Computed values

We ran r2SCAN meta-GGA on a Zn atom (bonded to 4 O; 2.54 Å from the defect) at an O vacancy (charge +2; the missing O was bonded to 2 In and 2 Zn; nearest metals Zn at 2.1 Å, In at 2.4 Å, In at 2.5 Å, Zn at 2.5 Å and In at 3.2 Å) in amorphous InGaZnO_x (In/Ga/Zn molar ratio 3/1/2) (remark: such values missed their lab check; a learned potential made the glass) and found that its ⁶⁷Zn C_Q is 20.5 MHz and its EFG tensor asymmetry is 0.66. When the P<sub>O</sub> defect in InGaZnO<sub>4</sub> [P2/m] (no cation disorder, O site with first shell of 3 In + 1 Zn at mean distance 2.12 Å, net spin moment 1 μB in charge state +6 and 0 μB in charge state +5) is calculated with r2SCAN meta-GGA (remark: it has rearranged away from the named sites; one charge is never the lowest (negative U); an unsure charge correction; one charge would lose its carrier to a band; such values missed their lab check), the effective harmonic phonon energy of the q = +6 potential energy curve in the +6/+5 configuration coordinate diagram is 18 meV, the lattice relaxation energy in charge state +5, starting from the relaxed structure of charge state +6 is 0.88 eV, the Huang–Rhys factor in charge state +5, starting from the geometry of charge state +6 is 38, the effective harmonic phonon energy of the q = +5 potential energy curve in the +6/+5 configuration coordinate diagram is 18 meV and the emission FWHM at 0 K for electron capture in charge state +6 is 0.38 eV.